DFT results

r2SCAN+rVV10 run on neptunium iodide NpI4 (C2/c) finished: CBM effective mass = 31.00 mₑ
r2SCAN+rVV10 run on Ca4P2Te (I-42d) finished: CBM effective mass = 1.50 mₑ
r²SCAN run on BaCaLaSbO6 (P-1) finished: CBM effective mass = 0.71 mₑ
r2SCAN+rVV10 run on francium americium chloride Fr2AmCl8 (C2/m) finished: CBM effective mass = 28.00 mₑ
r²SCAN run on lithium calcium niobium fluoride Li2CaNbF8 (I-4) finished: CBM effective mass = 8.60 mₑ
r²SCAN run on lithium praseodymium copper oxide LiPr4CuO8 (Cmmm) finished: CBM effective mass = 3.10 mₑ
r2SCAN+rVV10 run on LiPdH2F8 (P-1) finished: CBM effective mass = 9.10 mₑ
r2SCAN+U run on GeVO4 (Cmmm) finished: CBM effective mass = 9.60 mₑ
r2SCAN+rVV10 run on RbTl2VSe4 (I-42m) finished: CBM effective mass = 2.30 mₑ
r2SCAN+rVV10 run on rubidium potassium mercury chloride Rb2KHg2Cl7 (I4/mmm) finished: CBM effective mass = 0.44 mₑ
r²SCAN run on NaLi2PaS4 (P2/m) finished: CBM effective mass = 8.20 mₑ
r²SCAN run on CeCuOSe (P4/nmm) finished: CBM effective mass = 1.20 mₑ
r2SCAN+rVV10 run on Tl3PmHo2Se6 (C2/m) finished: CBM effective mass = 0.75 mₑ
r²SCAN run on rhombohedral caesium lead fluoride finished: CBM effective mass = 0.98 mₑ
r2SCAN+rVV10 run on Pb3EuI8 (R-3m) finished: CBM effective mass = 0.42 mₑ
r2SCAN+rVV10 run on TlSrTeI (R3m) finished: CBM effective mass = 1.40 mₑ
r2SCAN+rVV10 run on C10H18O4Sn2 (P-1) finished: CBM effective mass = 37.00 mₑ
r2SCAN+rVV10 run on K2AgSbCl6 (P-1) finished: CBM effective mass = 0.55 mₑ
r2SCAN+rVV10 run on rubidium potassium iron sulfide RbKFe2S4 (C2) finished: CBM effective mass = 4.70 mₑ
r2SCAN+rVV10 run on C10H14O (Cmc2_1) finished: CBM effective mass = 3.80 mₑ
r2SCAN+U run on lithium titanium vanadium oxide Li2TiV2O6 (P-1) finished: CBM effective mass = 3.00 mₑ
r2SCAN+U run on SrLaNiTaO6 (F-43m) finished: CBM effective mass = 39.00 mₑ
r2SCAN+U run on AgNiF3 (R-3c) finished: CBM effective mass = 0.47 mₑ
r²SCAN run on TlCu(SeO4)(OH) (P2_1/m) finished: CBM effective mass = 5.20 mₑ